DFT results

## 3C-silicon carbide, point defect C$_{\mathrm{i}}$, 3C polytype, charge 0, D2d symmetry
r2SCAN results
remark: the ground state's spin is unsure
bond length r(C–C) in the defect center: 1.375 Å
net spin magnetic moment: 2 μ_B